clean copper (110) surface, ordered monolayer of the carboxylic acid C19H38O2 (R-COOH → RCOO* + ½ H2, R = octadecyl) | BEEF-vdW on rev-vdW-DF2 geometries (remark: this kind of calculation missed its lab check) | packing density with the lowest energy per molecule (out of 3.72, 4.46 and 5.58) 3.72 molecules/nm²
clean monoclinic ZrO₂(001), ordered monolayer of the thiol C18H38S (R-SH → RS* + H*, R = octadecyl, H* on a surface anion) | r2SCAN+rVV10 on rev-vdW-DF2 geometries (remark: this kind of calculation missed its lab check; at one density or more, includes a rearrangement of the surface) | packing density with the lowest energy per molecule (out of 2.48 and 3.73) 3.73 molecules/nm²